Simulation summary

adsorbate-free GaAs(110), etch step *GaF + HF(g) → *GaF-F + H (on 1 As) (HF splitting its H-F bond; once the site has reacted with 1 HF), cell area 1.35 nm² by r2SCAN+rVV10 (remark: the saddle covers only a later part of the step; charges from the smooth valence density) => Bader charge of the reacting Ga atom at the transition state 0.96 e, Bader charge of the reacting As atom at the transition state -0.64 e, Bader charge of the reacting F atom at the transition state -0.73 e, Bader charge of the reacting H atom at the transition state 0.34 e